First-principles data

the gas-phase reaction NHCHCHNH → NHCHCHN + H was studied in RPBE//PBE0-D3(BJ), where its heat of reaction, ΔH, at 298 K equals 356.3 kJ mol⁻¹. Within TASK, interstitial hydrogen near the interface between amorphous Hf0.5Zr0.5O2 and the underlying amorphous SiO2 (0.1 Å inside a-Hf0.5Zr0.5O2 from interface 1, coordinated by 1 O (q = +1) or 1 Hf (q = -1)) (remark: one site in one model; includes a wider rearrangement of the stack; not converged with the cell's size; its depth differs with its charge; the same calculation in HSE06 missed its lab check) is found to have a (+1/-1) charge transition level above the a-Hf0.5Zr0.5O2 VBM of 3.17 eV.